Computed values

Au3Ag2 in C2/m; rVV10; DOS within ~0.2 eV of E_F: 0.266 states/eV per atom
Ta5W in P4/mmm; PBEsol; average volume per atom: 17.3 Å^3/atom
GaAl2N3 in I-4m2, at 1.5 GPa; r2SCAN; average volume per atom: 10.7 Å^3/atom
In4PNSb2 in R3m; r2SCAN (remark: without LO-TO splitting); highest phonon wavenumber at q = 0 (without LO–TO splitting): 512 cm-1
MgNa2SnSSe3 in Cm; PET-OMat-S (machine-learned potential); lowest zone-center optical phonon frequency (negative if imaginary): 55.44 cm-1
Mg2AsH in R-3m; PBEsol; formation energy: -0.23 eV/atom
Al4AsBi3 in Pmm2, with the lattice vectors of Al4AsSb3; rSCAN; calculated minimum direct band gap: 0.565 eV
Ga4Al2N3As3 in P-4m2; PBEsol; lowest zone-center optical phonon frequency (negative if imaginary): 59.78 cm-1